Calculated properties

a-InGaZnO4 cooled at a rate of 3 × 10¹² K/s, O atom (bonded to 1 In and 2 Ga; 1.99 Å from the defect) at an O vacancy (charge +2; the missing O was bonded to 2 In and 1 Ga; nearest metals Ga at 2.3 Å, In at 2.5 Å, Zn at 2.6 Å, In at 2.9 Å and Zn at 3.2 Å) by LAK on r2SCAN geometries (remark: such values missed their lab check; a learned potential made the glass; includes a lasting rearrangement of the glass) => quadrupole coupling C_Q of ¹⁷O 4.05 MHz
amorphous In-Ga mixed oxide with a molar In-to-Ga ratio of 1:2, Ga atom (bonded to 5 O; 3.80 Å from the defect) at an O vacancy (charge +2; the missing O was bonded to 3 Ga; nearest metals Ga at 1.9 Å, Ga at 2.2 Å, Ga at 2.6 Å, In at 2.8 Å and Ga at 3.1 Å) by LAK on r2SCAN geometries (remark: such values missed their lab check; a learned potential made the glass; includes a lasting rearrangement of the glass) => quadrupole coupling C_Q of ⁷¹Ga -9.2 MHz
W [Pm-3n], Bi migration by the vacancy mechanism, on W's site, paired with a vacancy of W by PBEsol on r2SCAN geometries (remark: the same calculation in r2SCAN missed its lab check on differences between solutes) => activation energy of diffusion with equilibrium vacancies 5.82 eV, activation energy of diffusion at a fixed vacancy concentration 2.07 eV
reaction 2 Cu(hfac)(cod)(g) → Cu(s) + Cu(hfac)2(g) + 2 cod(g), cod: 1,5-cyclooctadiene, hfac: hexafluoroacetylacetonate by RPBE//rev-vdW-DF2 (remark: this method missed its lab check, putting depositions too far uphill) => electronic reaction energy 0.45 eV, reaction free energy with each gas at 1 bar (200 °C) -0.37 eV, reaction free energy with each gas at 1 bar (300 °C) -0.53 eV, reaction free energy with each gas at 1 bar (400 °C) -0.68 eV
β-Si3N4(0001) (6.0 OH/nm², 6.0 NH/nm²) after uptake of 4.0 HF/nm², 1.50 nm² supercell by r2SCAN+rVV10 (remark: a rebuilt layer, which a real surface needn't reach; from a provisional projection; the starting surface has a lower form) => mean F-Si ICOHP (added F bonded to 1 Si) -8.78 eV, mean F-Si bond order ICOBI (added F bonded to 1 Si) 0.64
amorphous La2Si2O7, reaction Si-O + HBr → Si-Br + H-O of one molecule with one Si-O bond, at one 1.68 Å bond picked for a low transition state, with the attacked Si bonded to 4 O, and the leaving O to 2 Si and 1 La at angles of 115° and 122° to the bond, before the molecule comes by r2SCAN+rVV10 (remark: a learned potential made the glass) => Bader charge of the attacked Si 3.21 e, Bader charge of the leaving O -1.65 e
α-aluminum(III) oxide, C dopant on an Al site complexed with a Zn dopant on an Al site, charge +3, spin 3/2, about C3 symmetry, nucleus: O with 3 Al at 1.86 to 1.94 Å, with the most spin, mean of 3 alike by DD-PBE0 on HSE06 geometries (remark: a state with opposed spins is lower; the ground state is unsure) => isotropic ¹⁷O hyperfine coupling a -17.1 MHz, axial ¹⁷O hyperfine coupling b (A∥ = a + 2b) -41.6 MHz, quadrupole coupling eQVzz/h of ¹⁷O -13.8 MHz, net spin on the atom (in its Voronoi cell) 0.807 electrons
otherwise hydrogen-covered silicon (110) face, band of the rock of GeH3 bonded to Si (mixed with the motion of the slab's own bonds; 4 modes per cell) at the reacting site after the step Ge2H6(g) → GeH3* + GeH3* (at two top atoms that face each other across a trough (bare Si and bare Si)), 1.3 nm² surface cell by rev-vdW-DF2 (remark: the product may have lower forms; less sure, as it couples to atoms that were held) => harmonic wavenumber (intensity-weighted mean) 463 cm-1
wurtzite gallium mononitride, Fe dopant on a Ga site complexed with a Li dopant on a Ga site, charge +1, spin 3, about Cs symmetry, nucleus: Ga with 4 N at 1.93 to 1.96 Å, 3.2 Å from the atom with the most spin, mean of 2 alike, the higher in isotropic coupling's size of 2 such by PBEsol on HSE06 geometries (remark: may be spin-contaminated; not a gapped ground state in this method) => quadrupole coupling eQVzz/h of ⁶⁹Ga 9.54 MHz, net spin on the atom (in its Voronoi cell) 0.023 electrons
Al(111) (clean), band of the umbrella of CH3 bonded to Si (2 modes per cell) at the reacting site after the step SiMe3* → SiMe2* + Me* (earlier: SiMe3(NMe2) dissociates at its bond to NMe2), 1.1 nm² surface cell by GGA-PBEsol (remark: not checked against measurements; the product may have lower forms) => infrared intensity (per cell, field normal to the surface) 2.1 km/mol
amorphous In-Ga mixed oxide with a molar In-to-Ga ratio of 3:1, O atom (bonded to 3 In; 3.63 Å from the defect) at an O vacancy (charge +2; the missing O was bonded to 3 In and 1 Ga; nearest metals In at 2.0 Å, In at 2.0 Å, Ga at 2.2 Å, In at 2.6 Å and Ga at 3.7 Å) by HSE06 on r2SCAN geometries (remark: such values missed their lab check; a learned potential made the glass; the sign means little, as η is near 1) => quadrupole coupling C_Q of ¹⁷O -3.20 MHz
iridium monosilicide (IrSi) [No. 62], free-standing (001) nanofilm (thickness 3.14 nm), 40 atomic planes, both surfaces ending in Si 0.89 Å above the adjacent Ir plane as cut by PBEsol on rescaled r2SCAN geometries (remark: not checked against measurements) => excess energy over the bulk crystal (0 K) 0.139 eV/atom, excess energy per nominal surface area (0 K) 2.48 J/m²
anatase TiO2 [I41/amd], Al on Ti's site, net spin 1 μB at charge 0 and 0 μB at charge -1 by HISS (remark: the same atoms are lower as another defect; the host itself traps this carrier about as well; this method missed its lab check) => transition level above valence band (0/-1) 1.35 eV, transition level below conduction band (0/-1) 3.11 eV
initially bare TiN(100), after 11.2 exchanges per nm² of N for 2 O, one impact of a neutral 25 eV Ar atom, incident along the normal, on a line that passes 1.72 Å from O 0.4 Å above the top and 1.61 Å from O 0.2 Å above the top, slab at 0 K, depths below the host's highest atom, negative above it by r2SCAN molecular dynamics (remark: one trajectory, not a mean) => kinetic energy of the slab (at 1.2 fs) 0.00 eV, kinetic energy of the slab (at 7.1 fs) 0.00 eV, kinetic energy of the slab (at 13 fs) 0.01 eV, kinetic energy of the slab (at 19 fs) 0.21 eV, kinetic energy of the slab (at 26.6 fs) 2.47 eV, kinetic energy of the slab (at 29.4 fs) 4.79 eV
iron disilicide (FeSi2) [No. 123], chemical (antisite) disorder, LRO parameter S = 0.74 (S = 1 ordered, S = 0 random), ferromagnetic starting moments, static lattice, direction-averaged, two-current model with spin channels in parallel by r2SCAN + Kubo-Greenwood on PBEsol geometries (remark: not checked against measurements; spin mixing could raise it; the true value may be far higher, owing to localization; the host has few or slow carriers, so it may be off severalfold; not fully relaxed; this functional tends to overestimate metals' moments) => residual resistivity 381 μΩ cm
OH-terminated amorphous HfO2 (6.7 OH nm⁻²), band of the bend of OH bonded to two Hf (the 3rd highest in wavenumber of 7 such; one mode per cell) at the reacting site after the step O-HfCl3* + H2O → O-HfCl2(OH)* + HCl (earlier: HfCl4 binds at O-H and loses Cl as HCl), 1.2 nm² surface cell by GGA-PBEsol (remark: such values missed their lab check in r2SCAN+rVV10; one small patch, and a learned potential made the glass; the product may have lower forms) => harmonic wavenumber 934 cm-1
near-interface V_Ga for Si3N4 on polar-face Al0.25Ga0.75N, site 0.7 Å inside Al0.25Ga0.75N from interface 1, where the metal face (0001) of Al0.25Ga0.75N meets Si3N4, with 4 N nearest neighbours by HSE06 hybrid DFT (remark: one site in one model; a metastable level; includes a wider rearrangement of the stack; this method missed its lab check) => transition level above valence band of Al0.25Ga0.75N (+2/+1) 0.73 eV, transition level below conduction band of Al0.25Ga0.75N (+2/+1) 2.99 eV, transition level above valence band of amorphous Si3N4 (+2/+1) -0.01 eV, transition level below conduction band of amorphous Si3N4 (+2/+1) 4.45 eV, transition level above valence band of Al0.25Ga0.75N (+1/0) 2.72 eV, transition level below conduction band of Al0.25Ga0.75N (+1/0) 1.00 eV
bare Ge(100), with buckled dimers (p(2×2)), C atom (bonded to 3 C and Ru) of intact adsorbed Ru(EtCp)2, coverage 0.78 per nm² by HSE06 ΔSCF on r2SCAN+rVV10 geometries (remark: its lab check passed, but had no case like this; partly dissociated, with a bond stretched by over 18%; less sure, as electrons probably drifted into a level that the hole pulls down) => core-level C 1s binding energy (from the vacuum level of the adsorbate-free surface, calibrated to one measured line) 290.11 eV
Ge dangling bond (backed by two Si and one Ge) with added NH2 near the interface of SiO2 on relaxed Si0.25Ge0.75(001), within Si0.25Ge0.75, 1.4 Å from interface no. 1 by HISS (remark: one site in one model; the site was built around H, so may be tight; a lower structure may be missing; the passivant also bonds to other atoms; its depth differs with its charge; not checked against measurements) => binding energy (positive if bound) relative to a free NH2 radical (charge 0 before and after) 2.75 eV, binding energy (positive if bound) relative to a free NH2 radical (Fermi level at the VBM of Si0.25Ge0.75) 2.70 eV, binding energy (positive if bound) relative to a free NH2 radical (Fermi level at mid-gap of Si0.25Ge0.75) 2.75 eV, binding energy (positive if bound) relative to a free NH2 radical (Fermi level at the CBM of Si0.25Ge0.75) 2.42 eV
amorphous Ga-Zn mixed oxide with a molar Ga-to-Zn ratio of 2:1, O atom (bonded to 2 Ga and 1 Zn; 3.08 Å from the defect) at interstitial H (charge -1; as H on metal; nearest metals Ga at 1.6 Å, Ga at 2.7 Å, Zn at 2.8 Å, Zn at 3.0 Å and Ga at 3.0 Å) by r2SCAN meta-GGA (remark: such values missed their lab check; a learned potential made the glass; usually not the lowest form at this charge; includes a lasting rearrangement of the glass) => quadrupole coupling C_Q of ¹⁷O 5.29 MHz, field-gradient asymmetry η 0.70
triniobium aluminide (Nb3Al) [No. 223], free-standing (100) nanofilm (thickness 0.72 nm), 5-layer slab, Al/Nb-terminated on both sides by RPBE on rescaled r2SCAN geometries (remark: functionals differ widely on its moments) => density of states at the Fermi level 1.15 states/(eV atom)
gas-phase reaction MoCp2 + cyclo[NHSiH2NHSiH2] → MoH(cyclo[NSiH2NHSiH2])Cp2, second reactant: a molecular model of a silazane ring of two Si; surface modeled: silicon nitride by transition-state theory with Eckart tunneling on r2SCAN-D4//ωB97X-D3(BJ) (remark: not checked against measurements; a structure keeps a stray imaginary mode; needs a change of spin, so may be far slower; another path, which needs no crossing of spins, may set the rate) => log10 of the rate constant in cm³ molecule⁻¹ s⁻¹ (100 °C, singlet path, high-pressure limit) -19.0, log10 of the rate constant in cm³ molecule⁻¹ s⁻¹ (200 °C, singlet path, high-pressure limit) -18.4, log10 of the rate constant in cm³ molecule⁻¹ s⁻¹ (300 °C, singlet path, high-pressure limit) -17.9, log10 of the rate constant in cm³ molecule⁻¹ s⁻¹ (400 °C, singlet path, high-pressure limit) -17.5
bilayer of GaSe-type GaInS2 (S-In-Ga-S from the bottom) on GaSe-type GaInS2 (S-Ga-In-S from the bottom) in AbbA CbbC stacking, stacking listed bottom to top, anions in uppercase by rev-vdW-DF2 (remark: not checked against measurements) => energy relative to AbbA BaaB stacking 1.16 meV per unit cell, interlayer spacing between the facing atomic planes 2.984 Å, interlayer shear mode of rigid layers 14.9 cm-1, interlayer breathing mode of rigid layers 26.9 cm-1
bare hexagonal La2O3(0001), reaction La(CH3COO)* + CH3COOH(g) → La(CH3COO)2* + H* (on O) at a top La atom (originally bonded to 6 O), 1.20 nm² cell by r2SCAN+rVV10 (remark: not checked against measurements) => reaction energy of the ligand's uptake -2.20 eV